Simulation summary

At the r2SCAN+rVV10 level, rhombohedral InSe(0001) with a tetragonal TiAl(110) overlayer shows a shortest film–substrate distance of 2.53 Å and an interface dipole Δ of -0.883 eV. According to r2SCAN+rVV10, rhombohedral TlBiS2(10-14) with a rhombohedral KBiS2(10-14) overlayer has a work of separation per unit area of 0.734 J m-2, a shortest film–substrate distance of 2.84 Å and an interface dipole Δ of -0.474 eV. According to r2SCAN+rVV10 with HSE06 band edges, Pmmn TaNi3(100) on C2/m AlWO4(20-1) (remark: this method failed a lab check: a barrier's change between two metals on one substrate) has a barrier height ΦBn of 0.337 eV and a barrier height ΦBp of 1.99 eV. According to r²SCAN, orthorhombic molybdenum hemicarbide (partner: MgO(001)) has an adhesion energy per unit area on MgO(001) from r2SCAN DFT of 1.00 J m-2, a r2SCAN wetting ratio Wa/Wc on MgO(001) substrates of 0.17 and an interface energy with MgO(001) (r2SCAN) of 3.09 J m-2. At the r2SCAN+rVV10 level, cubic NaCl(100) with a cubic SrHg(100) overlayer (remark: this method failed a lab check: work of separation) shows a work of separation per unit area of 0.444 J m-2. At the r2SCAN+rVV10 with HSE06 band edges level, Ga(010) on AlF3(01−12) shows a barrier height ΦBn of 3.14 eV. At the r2SCAN+rVV10 with HSE06 band edges level, WSeTe/MoS2 bilayer shows a conduction band offset ΔEc (positive if lower in the bottom layer) of 0.918 eV. According to r2SCAN+rVV10, cubic Cu(111) with a monoclinic Pt5Se4(001) overlayer has a work of separation per unit area of 1.95 J m-2, a shortest film–substrate distance of 2.37 Å and a contact potential difference Φ(film) − Φ(substrate) of 0.350 eV. At the r2SCAN+rVV10 level, Pm-3m NbRh3(100) on Pm-3m NiAl(110) shows a work of separation per unit area of 4.25 J m-2, a shortest film–substrate distance of 2.43 Å and a contact potential difference Φ(film) − Φ(substrate) of -0.213 eV. According to r2SCAN+rVV10 with HSE06 band edges, a film of orthorhombic MoO3(100) on cubic GeTe(100) has a valence band offset ΔEv (positive if lower in the substrate) of -2.93 eV and a conduction band offset ΔEc (positive if lower in the substrate) of -0.00858 eV. At the HSE06 + spin-orbit coupling level, Al0.1875Ga0.8125N/In0.0625Ga0.9375N on Al0.1875Ga0.8125N(10−10) shows a conduction band offset ΔEc (positive if lower in the first layer) of -0.353 eV, a calculated band gap of the first layer of 3.62 eV and a calculated band gap of the second layer of 3.04 eV. At the r2SCAN+rVV10 level, cubic Rb2SnCl6(111) with a cubic V(110) overlayer, lattice match 3 shows a shortest film–substrate distance of 2.37 Å and an interface dipole Δ of 1.64 eV. According to r2SCAN+rVV10, tetragonal CdZnTe2(100) [zincblende (110)] with an orthorhombic Ba2ZnAs2(010) overlayer has a work of separation per unit area of 0.501 J m-2, a shortest film–substrate distance of 2.80 Å and an interface dipole Δ of -1.96 eV. According to r2SCAN+rVV10, Sb(0001) on HfSiO4(101) (zircon structure) has an interlayer distance at the interface of 2.73 Å. At the r²SCAN level, amorphous SiO2/HfO2 with an oxide layer of 75% Te and 25% Nb (remark: a learned potential made the glass) shows a threshold voltage shift ΔVth of -0.747 V, an added thickness of 3.61 Å and an E_form per cation w.r.t. crystalline oxide of -0.172 eV. According to r2SCAN+rVV10, cubic SiGe(110) with a hexagonal CaP(10-10) overlayer has a work of separation per unit area of 1.86 J m-2, a shortest film–substrate distance of 2.37 Å and an interface dipole Δ of -2.42 eV.